Q: What does HSE06@PBE give for Mg6S3Te2Se(10-10) surface (P31m) (6.4 Å thick film)?
A: The calculated band-gap energy is 3.44 eV.

Q: What does PBE give for IrNi (P4/mmm)?
A: The density is 16.33 g/cm^3, the mean distance to the closest neighbouring atom is 2.602 angstrom, the mean Ir–neighbor distance (12 nearest neighbors) is 2.624 angstrom and the mean Ni–neighbor distance (12 nearest neighbors) is 2.624 angstrom.

Q: What does HSE06@PBE give for AlBP2(11-20) surface (P3m1) (3.5 Å thick film)?
A: The ionization energy is 6.01 eV.

Task: estimate the PET-MAD-S 1.6 (machine-learned potential) result for the Ba_{La} defect in CaC2-type LaC2 (1 out of 8).
Answer: substitutional energy 1.17 eV

Q: What does PBE give for a neutral Au interstitial in Sc2AuGaTe5 (P3m1) (36-atom cell, from the pure elements) (remark: doubtful: it includes the strain energy of another functional's geometry)?
A: The ΔEf is 0.49 eV.

Q: What does LDA give for a 2D sheet of SnPb3I8 (P2/m) (layer count 2)?
A: The ionization energy is 6.20 eV.

Q: What does PBE give for Pb2Si3Ge5 (I-4m2) (remark: doubtful: it includes the strain energy of another functional's geometry)?
A: The ΔHf is 0.20 eV atom⁻¹.

Q: What does PET-OMAD-S (machine-learned potential) give for Nb2AsP(010) surface (Imm2) (8.5 Å thick film)?
A: The surface energy γ is 2.57 J/m2.

Task: estimate the MACE-MPA-0 (machine-learned potential) result for HfZr2TiNbN5 (Imm2).
Answer: polycrystalline transverse sound velocity 3.663 km s⁻¹ and Debye temperature from elastic constants 542.3 K

Task: estimate the PET-MAD-S 1.6 (machine-learned potential) result for the Al_{Sb}^{×} defect (next to 1 Al and 3 Ga) in AlGaSb2 (Cm) (in-plane strain: -1% biaxial, plane: (11-20), cell size: 32 atoms, μi = μi(pure element)).
Answer: ΔEf 1.92 eV

Task: estimate the PET-OMat-S (machine-learned potential) result for InGaAlP3 (Cm).
Answer: G_VRH 40.72 GPa, E_VRH 102.8 GPa, VRH Poisson's ratio 0.262, empirically estimated Vickers hardness 6.149 GPa, longitudinal sound velocity vl (polycrystalline) 5.813 km s⁻¹ and polycrystalline transverse sound velocity 3.301 km s⁻¹

Task: estimate the PET-OMat-S+D3(BJ) (machine-learned potential) result for CdSb-type ZnSb(010) surface (3.9 Å thick film).
Answer: surface energy γ 0.53 J/m2